First-principles data

When AcCsF4 (space group #123) is calculated with hybrid DFT (HSE06), the calculated smallest valence-to-conduction band separation at the same k-point is 8.22 eV, the calculated Eg (with SOC) is 7.97 eV and the calculated minimum direct band gap with spin-orbit coupling is 7.98 eV.